Crystal, Case, Method, Remark, Desorption energy (E_des) of the etch product [eV]
fluorinated m-HfO2(-111) with 18.3 F/nm², "reaction Hf(N2H4)* + 4 F* → Hf vacancy + HfF4(N2H4)(g) at a top Hf atom (originally bonded to 6 F; already out on the surface, 6.3 Å from its lattice site), restructured surface, 1.31 nm² supercell", rev-vdW-DF2//r²SCAN+rVV10, "not checked against measurements; the surface has many rebuilt forms, and lower ones may exist; the surface is metastable, as it has a lower form", 2.25
"fluorinated α-Al2O3(0001), with 10.2 F per nm²", "reaction Al(CH3COO)* + 2 F* → Al vacancy + AlF2(CH3COO)(g) at a top Al atom (originally bonded to 3 F and 3 O), in a rebuilt form of the surface, 1.37 nm² cell", ωB97M-V//r²SCAN+rVV10, "not checked against measurements; the surface has many rebuilt forms, and lower ones may exist", 5.56
YF3(010) carrying one additional YF3 formula unit, "reaction Y(hfac)2* + F* → YF(hfac)2(g) at the added Y atom (originally bonded to 6 F), 1.66 nm² supercell", HSE06-D3(BJ)//r²SCAN+rVV10, not checked against measurements, 2.53
MgF2(110), "reaction Mg(en)* + 2 F* → Mg vacancy + MgF2(en)(g) (en = ethylenediamine) at a top Mg atom (originally bonded to 5 F), 1.58 nm² cell", rev-vdW-DF2//r²SCAN+rVV10, not checked against measurements, 5.89
(111) BaF2 surface, "reaction Ba(OCH3)* + F* → Ba vacancy + BaF(OCH3)(g) at a top Ba atom (originally bonded to 7 F), 1.48 nm² supercell", HSE06-D3(BJ)//r²SCAN+rVV10, not checked against measurements, 5.78
α-AlF3(11-20), "reaction AlI* + 2 F* → Al vacancy + AlF2I(g) at a top Al atom (originally bonded to 5 F), 1.39 nm² cell", rev-vdW-DF2//r²SCAN+rVV10, not checked against measurements, 3.49
GaF3(01-12) with one added GaF3 unit, "reaction Ga(NMe2)3* → Ga(NMe2)3(g) at the added Ga atom (originally bonded to 6 F), 2.01 nm² cell", RPBE//r²SCAN+rVV10, not checked against measurements, 1.04
β-ZrF4(-111), "reaction Zr(HCOO)4* → Zr vacancy + Zr(HCOO)4(g) at a top Zr atom (originally bonded to 6 F), 1.80 nm² cell", r²SCAN+rVV10, not checked against measurements; a state may be metastable, 3.30
"fluorinated rutile SnO2(110), with 9.3 F per nm²", "reaction Sn(NH3)2* + 4 F* → Sn vacancy + SnF4(NH3)2(g) at a top Sn atom (originally bonded to 5 O and 1 F), 1.29 nm² cell", ωB97M-V//r²SCAN+rVV10, not checked against measurements; a state may be metastable; sensitive to the slab's thickness, 4.08
CoCl2(10-14) carrying one additional CoCl2 formula unit, "reaction Co(NMe2)* + Cl* → CoCl(NMe2)(g) at the added Co atom (originally bonded to 4 Cl), 1.49 nm² supercell", RPBE//r²SCAN+rVV10, not checked against measurements; its electronic state is in doubt, 0.55
ZnF2(110) carrying one additional ZnF2 formula unit, "reaction Zn(HCOO)2* → Zn(HCOO)2(g) at the added Zn atom (originally bonded to 5 F), 1.65 nm² supercell", rev-vdW-DF2//r²SCAN+rVV10, not checked against measurements, 2.44
(10-10) LaCl3 surface, "reaction La(OiPr)3* → La vacancy + La(OiPr)3(g) at a top La atom (originally bonded to 8 Cl), 1.96 nm² supercell", ωB97M-V//r²SCAN+rVV10, not checked against measurements, 5.89
β-PbF2 (111) surface, "reaction PbCl2* → Pb vacancy + PbCl2(g) at a top Pb atom (originally bonded to 7 F), 1.35 nm² supercell", ωB97M-V//r²SCAN+rVV10, not checked against measurements; may include a rearrangement of the surface; the vacancy's form may be peculiar to r2SCAN+rVV10, 2.78
(01-12) InF3 surface, "reaction In(en)* + 3 F* → In vacancy + InF3(en)(g) (en = ethylenediamine) at a top In atom (originally bonded to 6 F), 1.17 nm² supercell", HSE06-D3(BJ)//r²SCAN+rVV10, not checked against measurements, 5.18
(001) SnF4 surface, "reaction Sn(OCH3)2* + 2 F* → Sn vacancy + SnF2(OCH3)2(g) at a top Sn atom (originally bonded to 6 F), 1.65 nm² supercell", HSE06-D3(BJ)//r²SCAN+rVV10, not checked against measurements, 4.26